With DFT-r2SCAN, we obtain for Ba on Hf's site next to F on O's site in monoclinic HfO2 (P21/c) (charge -1, on the O site with 3 Hf at 2.04 to 2.14 Å) a q_Bader(O) for one atom 4.7 Å from the defect center of -1.33 e and a q_Bader(O) for one atom 5.0 Å from the defect center of -1.29 e.